DFT results

According to PBEsol, the (110) surface of TiReFeCo in P4mm (8.3 Å film) has a computed band gap of 0.00 eV. According to r2SCAN, Zr3WRu2Si3 in Amm2 has a density of states N(E) averaged over approximately E_F ± 0.2 eV of 0.346 states/eV per atom. According to r2SCAN, a (010)-oriented ordered Mg0.25Zn0.75O surface in Cm, no. 8 (8.1 Å thick layer) has a surface energy σ of 1.26 J/m^2. According to WC, the (110) surface of zinc-blende AlP in F-43m (13.6 Å film) has an ionisation energy of 5.51 eV. At the LDA level, Na3LiS4 in P-6m2 shows a harmonic average of the effective mass of holes over crystal directions of 0.758 m0. According to PBE, a neutral Li vacancy in LiIO3 in P63 (30-atom cell) has a mean radial displacement of the defect's first coordination shell (positive outward) of 0.149 Å and a largest host-atom relaxation distance of 0.547 Å. According to PBE+D3(BJ), a freestanding sheet of As (arsenic) in Cmce, no. 64 (2 ML) has a density of states N(E) averaged over approximately E_F ± 0.2 eV of 0.054 states/eV per atom. At the MACE-MPA-0+D3(BJ) (machine-learned potential) level, the neutral nickel vacancy in RbNiCl3 (rubidium nickel chloride) in P63/mmc, no. 194 (30-atom cell, chemical potentials of the pure elements) shows a formation energy of 1.41 eV. At the rev-vdW-DF2 level, the neutral silicon vacancy (site 2 of 4) in ordered Hf0.5Ti0.5Si2 in Amm2, no. 38 (30-atom cell, chemical potentials of the pure elements) (remark: doubtful: it includes the strain energy of another functional's geometry) shows a formation energy of 0.68 eV. At the PBEsol level, the neutral oxygen vacancy (3-fold site) in MgV2O6 (magnesium metavanadate) in Amm2, no. 38 (36-atom cell, chemical potentials of the pure elements) shows a formation energy of 3.79 eV. According to SCAN, a (100)-cut slab of CsCNS (ca. 8 Å thick) has an EA of 1.03 eV. According to PBE, the neutral gallium vacancy in ordered TiGa0.5Al0.5 in Cmmm, no. 65 (32-atom cell, chemical potentials of the pure elements) has a formation energy of 2.61 eV.